DFT results

| compound | theory | remark | thermochemical threshold energy at 0 K [eV] |
|---|---|---|---|
| gas-phase dissociative ionization e⁻ + GaMe2(NHtBu) → GaMe(NHtBu) + CH3⁺ + 2 e⁻ | B2GP-PLYP-D3(BJ)//ωB97X-D3(BJ) | not checked against measurements | 12.96 |
| electron-impact ion-pair formation from gas-phase SnF2 giving SnF⁺ and F⁻ | B2GP-PLYP-D3(BJ)//ωB97X-D3(BJ) | not checked against measurements | 9.07 |